Computed values

Crystal & Space group & Theory & Result \\
\hline
trigonal La$_6$InGe$_2$S$_{14}$ & P3 & r2SCAN meta-GGA & average Bader volume of La 20.9 Å³; average Bader volume of In 15.0 Å³; average Bader volume of Ge 13.2 Å³; average Bader volume of S 27.7 Å³ \\
weberite-type Gd$_3$NbO$_7$ & Cmcm & r2SCAN meta-GGA & average Bader volume of Gd 14.5 Å³; average Bader volume of Nb 8.7 Å³; average Bader volume of O 13.7 Å³ \\
monoclinic Ca$_3$ThPu$_2$N$_6$ & C2/m & r2SCAN meta-GGA & average Bader volume of Ca 12.6 Å³; average Bader volume of Th 18.6 Å³; average Bader volume of Pu 17.1 Å³; average Bader volume of N 16.3 Å³ \\
triclinic Ba$_4$Ge$_2$Te$_5$Se$_3$ & P1 & r²SCAN+rVV10 & average Bader volume of Ba 28.5 Å³; average Bader volume of Ge 17.5 Å³; average Bader volume of Te 46.8 Å³; average Bader volume of Se 34.8 Å³ \\
rhombohedral RbNa$_2$BiI$_6$ & R3 & r²SCAN+rVV10 & average Bader volume of Rb 30.0 Å³; average Bader volume of Na 10.3 Å³; average Bader volume of Bi 25.0 Å³; average Bader volume of I 55.7 Å³ \\
CsYW2O8 & P-3m1 & r2SCAN meta-GGA & average Bader volume of Cs 36.6 Å³; average Bader volume of Y 12.7 Å³; average Bader volume of W 12.3 Å³; average Bader volume of O 20.1 Å³ \\
tetragonal Mg$_{30}$FeAlO$_{32}$ & P4/mmm & r²SCAN+U & average Bader volume of Mg 4.5 Å³; average Bader volume of Fe 11.3 Å³; average Bader volume of Al 3.3 Å³; average Bader volume of O 14.0 Å³ \\
orthorhombic Ta$_6$WFe$_5$ & Cmmm & r2SCAN meta-GGA & average Bader volume of Ta 14.7 Å³; average Bader volume of W 18.9 Å³; average Bader volume of Fe 14.1 Å³ \\
Ba6CuN2 & C2/m & r²SCAN+rVV10 & average Bader volume of Ba 44.6 Å³; average Bader volume of Cu 49.0 Å³; average Bader volume of N 23.8 Å³ \\
Bi4GeTe7 & P-3m1 & r²SCAN+rVV10 & average Bader volume of Bi 27.2 Å³; average Bader volume of Ge 20.5 Å³; average Bader volume of Te 39.0 Å³ \\
rhombohedral Y$_3$Mn$_2$Ni$_7$ & R$\bar{3}$m & r2SCAN meta-GGA & average Bader volume of Y 14.8 Å³; average Bader volume of Mn 13.0 Å³; average Bader volume of Ni 15.5 Å³ \\
Sc6AgZn3 & P21/m & r2SCAN meta-GGA & average Bader volume of Sc 13.6 Å³; average Bader volume of Ag 33.6 Å³; average Bader volume of Zn 28.6 Å³ \\